First-principles data

We ran r2SCAN+rVV10 on a sheet of MoTe2 (molybdenum ditelluride) (space group P-6m2, No. 187) (4L) (remark: doubtful) and found that its effective mass of electrons is 0.55 mₑ.